DFT results

We ran DFT-HSE06 on rhombohedral Be2Cd2HgSe5 (R3m, no. 160) and found that its computed smallest direct gap is 1.185 eV. We ran WC on trigonal Pb3HgSe2Te2 (P3m1, no. 156) and found that its computed smallest direct gap is 0.506 eV.